{"formula": "NaAl(CO3)(OH)2", "sg": "Imma", "xc": "DD-r2SCANH", "computed Eg [eV]": 9.94}
{"formula": "Ra3Dy4O9", "sg": "R32", "xc": "r2SCAN", "remark": "4f levels left out", "computed Eg [eV]": 3.51}
{"formula": "Ca2Rb7Se16Y7", "sg": "R3m", "xc": "r2SCAN+rVV10", "computed Eg [eV]": 1.06}
{"formula": "CaNiH3", "sg": "Pm-3m", "xc": "r2SCAN", "computed Eg [eV]": 0.00}
{"formula": "Cs2PdCl4", "sg": "P4/mmm", "xc": "PBE", "computed Eg [eV]": 1.70}
{"formula": "Ag2NaTaTe4", "sg": "P-42m", "xc": "r2SCAN+rVV10", "computed Eg [eV]": 1.19}
{"formula": "Bi4Ti3O12", "sg": "Fmm2", "xc": "PBE", "computed Eg [eV]": 2.51, "measured": "Bi4Ti3O12 (phase not stated): band gap = 3.1 eV"}
{"formula": "HfPtSn", "sg": "F-43m", "xc": "HSE06", "computed Eg [eV]": 1.22}
{"formula": "RbLi2As", "sg": "Pmmn", "xc": "HSE06", "computed Eg [eV]": 1.25}
{"formula": "Ba2Ga2SiZn", "sg": "P-6m2", "xc": "r2SCAN", "computed Eg [eV]": 0.00}
{"formula": "HgTe", "sg": "Pm-3n", "xc": "HSE06", "computed Eg [eV]": 0.00, "measured": "HgTe (F-43m): band gap = 0.0 eV (300 K)"}
{"formula": "arsenopyrite-type RuSbTe", "case": "start: r²SCAN", "xc": "GW (G0W0 from r2SCAN)", "computed Eg [eV]": 1.15, "measured": "band gap = 0.5 eV (thermal gap, from data above 500 K, resistivity vs temperature)"}